Calculated properties

crystal, system, functional, remark, activation energy from the adsorbed state [eV], "relative energy of the transition state, with the separated reactants as zero [eV]", reverse activation energy from the adsorbed products [eV], "overall energy barrier, desorption included (largest energy rise from any state to any later state) [eV]"
α-cristobalite SiO2(101) with an F coverage of 4.9 nm⁻², "ligand transfer F* + B(OCH3)3 → OCH3* + BF(OCH3)2, which hands OCH3 to a top Si atom (originally bonded to 3 O and 1 F), periodic surface cell, 1.63 nm² in area", ωB97M-V//r²SCAN+rVV10 with a CCSD(T) cluster correction, r2SCAN+rVV10 missed its lab check on barriers, 0.85, 0.44, 0.77, 0.85